{"formula": "YPtP", "sg": "P6̄m2", "xc": "HSE06", "density of states within about 0.2 eV of the Fermi level [states/eV per atom]": 0.293, "mean Fermi velocity [10⁵ m/s]": 6.665}
{"formula": "Rh3Co", "sg": "P63/mmc", "case": "neutral Co vacancy, 24-atom cell", "xc": "PBEsol+DMFT", "largest lasting moment of a d shell in the paramagnet [μB]": 1.151, "largest instantaneous moment of a d shell [μB]": 1.801}
{"formula": "Ni₃AgSn₂Sb(0 1 0) slab", "sg": "Cm", "case": "10.3 Å film", "xc": "r2SCAN", "surface energy [J/m²]": 1.00}
{"formula": "La₂RuNi₃As₄", "sg": "C222", "case": "P_As center (site 2 of 3), 1 in 12", "xc": "BEEF-vdW", "remark": "doubtful: it includes the strain energy of another functional's geometry", "substitution energy [eV]": -0.38}